A neutral Al vacancy in V3Al (Fm-3m) (32-atom cell) was studied in GGA-PBEsol (remark: doubtful: the average over energy may be far from the value at the Fermi level itself, and can even change the other way), where its density of states within about 0.4 eV of the Fermi level equals 1.148 states/eV per atom.

A tungsten atom occupying a titanium lattice site (site 3 of 3) in Ti5B6 (Cmmm, no. 65) (on 1 of 20 sublattice sites) was studied in r²SCAN (remark: doubtful: the average over energy may be far from the value at the Fermi level itself, and can even change the other way), where its density of states within about 0.4 eV of the Fermi level equals 0.392 states/eV per atom.

fcc Rh was studied in LDA+U, where its density of states within about 0.4 eV of the Fermi level equals 1.369 states/eV per atom.

Within LDA, Cd substituting for Pt (site 1 of 2) in D024 TiPt3 (P63/mmc) (1 in 24) is found to have a density of states within about 0.4 eV of the Fermi level of 0.639 states/eV per atom.